Simulation summary

According to PET-OMat-S (machine-learned potential), LaAg₂Ga₂ [I4/mmm] has a volume of 21.5 A^3/atom.
According to HSE06+D3, ordered GaSe₀.₆₂₅S₀.₃₇₅ [P3m1] (under 2 GPa) has a volumetric strain of -6.859 %.
At the MACE-MPA-0 (machine-learned potential) level, Co₂Pd₅Cu [I4/mmm] (remark: without LO-TO splitting) shows a highest Γ-point phonon frequency of 242 cm^-1.
According to AM05, MgAuF5 [P-1] has a formation enthalpy of -2.12 eV per atom.
According to DFT-LDA, GeSe₂ [P6₃/mmc] has a mean density of states in a window of roughly ±0.2 eV centred on E_F of 0.510 states/eV per atom.
At the MACE-MPA-0 (machine-learned potential) level, PbIn2O4 [Fd-3m] (on the lattice of CaIn2O4) shows an aggregate compressional wave velocity V_P of 4.309 km/s, a S-wave velocity of the polycrystalline material of 1.422 km/s and a Debye temperature from elastic wave velocities of 195.8 K.
According to GGA-PBEsol, LuMnOTe₂ [C2/m] has a net magnetization of 0.79 μB per atom.
At the CAM-B3LYP level, Na2ScPSe2S2 [P2/m] shows a calculated electronic band gap of 3.75 eV.
At the DFT-LDA level, Sc3CoPt2 [P4/mmm] shows a volume of 15.9 A^3/atom.
At the r2SCAN50 level, MoTlOCl₄ [C2] shows a calculated electronic band gap of 4.55 eV.
According to GGA-PBEsol, RbYIn2Br6 [R3] (on the lattice of RbYIn2Cl6) has an orientationally averaged effective hole mass (harmonic average) of 0.970 m0.
At the GGA-PBEsol level, ordered Mg₁.₅Zn₀.₅AlPN₄ [P1] (remark: without LO-TO splitting) shows a highest Γ-point phonon frequency of 936 cm^-1.
At the vdW-DF3-opt1 level, HfNb6P4 [P-6m2] shows a mean density of states in a window of roughly ±0.4 eV centred on E_F of 0.727 states/eV per atom.
At the DFT-LDA level, NiGe₂P₃ [Cm] shows a volume of 18.0 A^3/atom.
At the r²SCAN level, Sr₃TeS₆ [C2/m] (remark: doubtful: the gap is so narrow that the bands may be inverted) shows a conduction-band effective mass of 0.60 m0.
According to HSE06+D3(BJ), C₁₂H₁₆CdN₂S₈ [C2/m] (biaxially strained by -0.8% in the (010) plane) has a calculated direct gap E_g,dir of 2.372 eV.
At the GAM level, ordered MgPbS₁.₅Se₀.₅ [Cmm2] shows an orientationally averaged effective hole mass (harmonic average) of 0.623 m0.
According to PET-OMAD-S (machine-learned potential), Be₃Zn₃Se₄Te₂ [P3m1] has a formation enthalpy of -0.53 eV per atom.
At the mBEEF level, Zn₃CuO₄ [P4̄3m] shows a formation enthalpy of -1.28 eV per atom.
At the GGA-PBEsol level, SbCr₂AlO₆ [R3] shows a calculated electronic band gap of 0.86 eV.
According to GGA-PBEsol, La₃Y₂ScO₉ [P3m1] (remark: doubtful) has an orientationally averaged effective hole mass (harmonic average) of 4.875 m0.
According to GGA-PBEsol, Au₆InSn [P6̄m2] has a formation enthalpy of -0.09 eV per atom.
At the HSEsol level, BaMnOsO₆ [P312] (-4.5% biaxial strain in (0001), no Poisson relaxation) shows a net magnetization of 0.33 μB per atom.
At the DFT-LDA level, CO [Pnma] shows an orientationally averaged effective hole mass (harmonic average) of 5.366 m0.
At the HSE level, ordered KRu₂As₁.₅P₀.₅ [Amm2] shows a mean density of states in a window of roughly ±0.2 eV centred on E_F of 0.367 states/eV per atom.
According to r2SCAN+D3(BJ), Sb₃AsS₃ [R3̄m] (biaxially strained by +1.5% in the (0001) plane) has an ε_zz (z normal to the (0001) plane) of -2.177 %.
At the r²SCAN level, Sr3Al3Si2SbO14 [P321] (remark: doubtful) shows an orientationally averaged effective hole mass (harmonic average) of 5.014 m0.
According to GGA-PBEsol, Pt₅S [C2/m] has a Debye temperature from elastic wave velocities of 244.5 K.
At the MACE-MPA-0 (machine-learned potential) level, ordered Ba₀.₅Ca₀.₅SnO₃ [P4/mmm] shows an elastic constant C44 of 69.53 GPa, a ν_VRH of 0.262, an aggregate compressional wave velocity V_P of 6.417 km/s, a S-wave velocity of the polycrystalline material of 3.642 km/s and a Debye temperature from elastic wave velocities of 499.7 K.
According to MACE-MPA-0+D3(BJ) (machine-learned potential), HfSn₂S₆ [P3̄1m] has an elastic constant C44 of 13.51 GPa and a ν_VRH of 0.279.
According to HSE, Hf₆Co₄Cu₅Au [Amm2] (under 4 GPa) has a mean density of states in a window of roughly ±0.4 eV centred on E_F of 0.399 states/eV per atom.
According to DFT-LDA, VMnIrRh [Pmmm] (biaxially strained by +4.5% in the (001) plane) has a mean density of states in a window of roughly ±0.2 eV centred on E_F of 0.898 states/eV per atom, an average Fermi velocity of 4.110 10⁵ m/s, a degree of spin polarisation around E_F of -16.00 %, a max. atomic spin moment m_s of 1.784 μ_B, an E_MCA (positive: easy axis, negative: easy plane) of -0.183 meV atom⁻¹ and an orbital moment of the most magnetic element of 0.023 μ_B.